Simulation summary

r²SCAN run on HfZr2Si (#86), (211)-oriented surface finished: specific surface energy = 2.05 J m⁻²
r²SCAN run on Sr23HgZr4O32 (#38), (010)-oriented surface finished: specific surface energy = 1.24 J m⁻²
r²SCAN run on Co5Ga (#12), (100)-oriented surface finished: specific surface energy = 2.25 J m⁻²
r²SCAN run on Ti4C3N (#221), (100)-oriented surface finished: specific surface energy = 1.67 J m⁻²
r²SCAN run on Zr2Ti5Al13 (P4/mmm), (001) surface finished: specific surface energy = 1.61 J m⁻²
r²SCAN run on MoGeSi (#129), (001)-oriented surface finished: specific surface energy = 1.52 J m⁻²
r²SCAN run on Ta2C (R-3m), (0001) surface finished: specific surface energy = 2.52 J m⁻²
r²SCAN run on La4MgNi (F-43m), (111) surface, another cut, no spin finished: specific surface energy = 0.92 J m⁻²
r²SCAN run on PbMg7S8 (#216), (331)-oriented surface (remark: may be polar) finished: specific surface energy = 0.57 J m⁻²
r²SCAN run on MgGa2Al2O7 (P21/m), (100) surface finished: specific surface energy = 1.26 J m⁻²
rev-vdW-DF2 run on Bi13Te12Se4Cl8 (#166), (0001)-oriented surface finished: specific surface energy = 0.10 J m⁻²
r²SCAN run on BaAg2GeSeS3 (Cm), (22-1) surface finished: specific surface energy = 0.34 J m⁻²
r²SCAN run on Ba7Cl2F12 (#174), (10-10)-oriented surface finished: specific surface energy = 0.51 J m⁻²
r²SCAN run on Mg13Hg4Al12 (#217), (310)-oriented surface finished: specific surface energy = 0.71 J m⁻²
r²SCAN run on NaNd3SiS7 (P63), (21-31) surface finished: specific surface energy = 0.74 J m⁻²
r²SCAN+rVV10 run on Cs2SnSe3 (#12), (001)-oriented surface finished: specific surface energy = 0.24 J m⁻²
r²SCAN+U+rVV10 run on CuReO4 (#63), (100)-oriented surface finished: specific surface energy = 0.42 J m⁻²
r²SCAN+rVV10 run on BaZrSb2 (I-42d), (103) surface (remark: perhaps lowered by a distortion) finished: specific surface energy = 0.47 J m⁻²
r²SCAN run on Na3La8CuNb4O24 (#2), (111)-oriented surface finished: specific surface energy = 0.90 J m⁻²
r²SCAN+rVV10 run on NaNbS6 (#9), (110)-oriented surface finished: specific surface energy = 0.22 J m⁻²
r²SCAN run on MgPtAl2O6 (R3), (10-14) surface (remark: may be polar) finished: specific surface energy = 1.94 J m⁻²
r²SCAN run on Hf4InGaN2 (#59), (111)-oriented surface finished: specific surface energy = 1.68 J m⁻²
r²SCAN+rVV10 run on Ga11AlO18 (#8), (100)-oriented surface finished: specific surface energy = 0.92 J m⁻²
r²SCAN run on Pt5Ga3 (#65), (110)-oriented surface finished: specific surface energy = 1.21 J m⁻²